crystal & space group & system & functional & result \\
\hline
tetragonal BaCd2In2 & #139 & wavelength: 300, thickness: 10 & PBEsol & C* (CIE L*C*h) 6; solar absorptance of a flat surface 36 %; visible light transmission (VLT) at 10 nm film thickness 25 %; energy width of the hyperbolic regime 0.00 eV; difference in reflectivity between polarization directions at a wavelength of 300 nm 6 points \\
trigonal In4SiP & #164 & wavelength: 532, thickness: 10 & PBEsol & C* (CIE L*C*h) 3; solar absorptance of a flat surface 17 %; visible light transmission (VLT) at 10 nm film thickness 22 %; energy width of the hyperbolic regime 0.00 eV; difference in reflectivity between polarization directions at a wavelength of 532 nm 8 points \\
MgRh6P4 & P-6m2 & wavelength: 633, thickness: 10 & PBE & C* (CIE L*C*h) 2; solar absorptance of a flat surface 49 %; visible light transmission (VLT) at 10 nm film thickness 25 %; energy width of the hyperbolic regime 0.00 eV; difference in reflectivity between polarization directions at a wavelength of 633 nm 3 points; average 400–700 nm optical absorption per particle volume for a small spherical nanoparticle in water 12.0 μm² per μm³ \\
LiMgGa & P3m1 & wavelength: 300, thickness: 10 & PBEsol & C* (CIE L*C*h) 7; solar absorptance of a flat surface 30 %; daylight transmission through a film of thickness 10 nm 11 %; energy width of the hyperbolic regime 0.00 eV \\
BaGe2F & P4/nmm & wavelength: 633, thickness: 10 & PBEsol & C* (CIE L*C*h) 12; solar absorptance of a flat surface 52 %; daylight transmission through a film of thickness 10 nm 49 %; energy width of the hyperbolic regime 0.63 eV \\
tetragonal BaRhH2 & #123 & wavelength: 633, thickness: 10 & r2SCAN+rVV10 & C* (CIE L*C*h) 8; solar absorptance of a flat surface 47 %; visible light transmission (VLT) at 10 nm film thickness 45 %; energy width of the hyperbolic regime 0.92 eV; difference in reflectivity between polarization directions at a wavelength of 633 nm 11 points \\
cubic Nb6PdHg & #200 & wavelength: 633, thickness: 10 & r2SCAN & C* (CIE L*C*h) 1; solar absorptance of a flat surface 31 %; visible light transmission (VLT) at 10 nm film thickness 13 %; energy width of the hyperbolic regime 0.00 eV; difference in reflectivity between polarization directions at a wavelength of 633 nm 0 points; average 400–700 nm optical absorption per particle volume for a small spherical nanoparticle in water 10.1 μm² per μm³ \\
hexagonal Ba2GaSiC6 & #187 & wavelength: 800, thickness: 10 & PBEsol & C* (CIE L*C*h) 4; solar absorptance of a flat surface 50 %; visible light transmission (VLT) at 10 nm film thickness 39 %; energy width of the hyperbolic regime 0.00 eV; difference in reflectivity between polarization directions at a wavelength of 800 nm 16 points \\
hexagonal K2Ga6Ge & #175 & wavelength: 633, thickness: 10 & PBE & C* (CIE L*C*h) 3; solar absorptance of a flat surface 29 %; visible light transmission (VLT) at 10 nm film thickness 59 %; energy width of the hyperbolic regime 2.38 eV; difference in reflectivity between polarization directions at a wavelength of 633 nm 74 points \\
trigonal BaPaNi2P2 & #164 & wavelength: 633, thickness: 10 & r2SCAN & C* (CIE L*C*h) 8; solar absorptance of a flat surface 55 %; visible light transmission (VLT) at 10 nm film thickness 29 %; energy width of the hyperbolic regime 0.00 eV; difference in reflectivity between polarization directions at a wavelength of 633 nm 12 points \\
cubic Mo6IrSi & #200 & wavelength: 633, thickness: 10 & r2SCAN & C* (CIE L*C*h) 2; solar absorptance of a flat surface 34 %; visible light transmission (VLT) at 10 nm film thickness 9 %; energy width of the hyperbolic regime 0.00 eV; difference in reflectivity between polarization directions at a wavelength of 633 nm 0 points \\
RhPdSi & P-62m & wavelength: 633, thickness: 10 & PBEsol & C* (CIE L*C*h) 2; solar absorptance of a flat surface 43 %; visible light transmission (VLT) at 10 nm film thickness 29 %; energy width of the hyperbolic regime 0.00 eV; difference in reflectivity between polarization directions at a wavelength of 633 nm 7 points; average 400–700 nm optical absorption per particle volume for a small spherical nanoparticle in water 17.4 μm² per μm³ \\